Calculated properties

r2SCAN+rVV10 shifted to the HSE06 gap run on CmH2At (R-3m, rhombohedral) finished: calculated blueshift of the absorption onset from the bandgap = 0.59 eV, optical absorption edge at 10 μm⁻¹ (direct transitions only) = 3.40 eV, direct absorption coefficient at 589 nm = 0.00 per μm, ideal solar cell efficiency η (thickness L = 0.5 μm, direct absorption) = 3.9 %
r2SCAN+U shifted to the HSE06 gap run on RbMn3FeO8 (rubidium manganese iron oxide) (Cm, monoclinic) finished: calculated blueshift of the absorption onset from the bandgap = 0.25 eV, optical absorption edge at 10 μm⁻¹ (direct transitions only) = 3.30 eV, direct absorption coefficient at 589 nm = 0.00 per μm, ideal solar cell efficiency η (thickness L = 0.5 μm, direct absorption) = 5.6 %
r2SCAN+rVV10 shifted to the HSE06 gap run on BiTeSe (C2/m) finished: calculated blueshift of the absorption onset from the bandgap = 0.24 eV, optical absorption edge at 10 μm⁻¹ (direct transitions only) = 1.14 eV, direct absorption coefficient at 589 nm = 20 per μm, ideal solar cell efficiency η (thickness L = 0.5 μm, direct absorption) = 13.5 %
r2SCAN+rVV10 shifted to the HSE06 gap run on CaBaPBr (R3m, rhombohedral) finished: calculated blueshift of the absorption onset from the bandgap = 0.16 eV, optical absorption edge at 10 μm⁻¹ (direct transitions only) = 2.57 eV, direct absorption coefficient at 589 nm = 0.00 per μm, ideal solar cell efficiency η (thickness L = 0.5 μm, direct absorption) = 16.3 %
r2SCAN shifted to the HSE06 gap run on MnPaP2N6 (C2/c) finished: calculated blueshift of the absorption onset from the bandgap = 0.14 eV, optical absorption edge at 10 μm⁻¹ (direct transitions only) = 2.92 eV, direct absorption coefficient at 589 nm = 0.00 per μm, ideal solar cell efficiency η (thickness L = 0.5 μm, direct absorption) = 12.3 %
r2SCAN+rVV10 shifted to the HSE06 gap run on Na2SiSe4 (C2/m, monoclinic) finished: calculated blueshift of the absorption onset from the bandgap = 0.45 eV, optical absorption edge at 10 μm⁻¹ (direct transitions only) = 2.64 eV, direct absorption coefficient at 589 nm = 0.41 per μm, ideal solar cell efficiency η (thickness L = 0.5 μm, direct absorption) = 14.9 %
r2SCAN+rVV10 shifted to the HSE06 gap run on BeIn2Se4 (beryllium indium selenide) (I-4, tetragonal) finished: calculated blueshift of the absorption onset from the bandgap = 0.04 eV, optical absorption edge at 10 μm⁻¹ (direct transitions only) = 3.17 eV, direct absorption coefficient at 589 nm = 0.00 per μm, ideal solar cell efficiency η (thickness L = 0.5 μm, direct absorption) = 17.1 %
r2SCAN+rVV10 shifted to the HSE06 gap run on NaCuMnTe2 (sodium copper manganese telluride) (P3m1, trigonal) finished: calculated blueshift of the absorption onset from the bandgap = 0.27 eV, optical absorption edge at 10 μm⁻¹ (direct transitions only) = 2.84 eV, direct absorption coefficient at 589 nm = 1.8 per μm, ideal solar cell efficiency η (thickness L = 0.5 μm, direct absorption) = 18.2 %
r2SCAN shifted to the HSE06 gap run on In2Ra3O5Cl2 (I4/mmm, tetragonal) finished: calculated blueshift of the absorption onset from the bandgap = 0.77 eV, optical absorption edge at 10 μm⁻¹ (direct transitions only) = 4.65 eV, direct absorption coefficient at 589 nm = 0.00 per μm, ideal solar cell efficiency η (thickness L = 0.5 μm, direct absorption) = 1.7 %
r2SCAN+U shifted to the HSE06 gap run on CoNiLa3SrO8 (Pm, monoclinic) finished: calculated blueshift of the absorption onset from the bandgap = 0.20 eV, optical absorption edge at 10 μm⁻¹ (direct transitions only) = 2.38 eV, direct absorption coefficient at 589 nm = 0.00 per μm, ideal solar cell efficiency η (thickness L = 0.5 μm, direct absorption) = 15.2 %
r2SCAN+rVV10 shifted to the HSE06 gap run on In2PoS2 (I4_1md, tetragonal) finished: calculated blueshift of the absorption onset from the bandgap = 0.04 eV, optical absorption edge at 10 μm⁻¹ (direct transitions only) = 2.89 eV, direct absorption coefficient at 589 nm = 0.76 per μm, ideal solar cell efficiency η (thickness L = 0.5 μm, direct absorption) = 19.1 %
r2SCAN+rVV10 shifted to the HSE06 gap run on ScSbTe3 (Pnma, orthorhombic) finished: calculated blueshift of the absorption onset from the bandgap = 0.18 eV, optical absorption edge at 10 μm⁻¹ (direct transitions only) = 1.90 eV, direct absorption coefficient at 589 nm = 25 per μm, ideal solar cell efficiency η (thickness L = 0.5 μm, direct absorption) = 28.8 %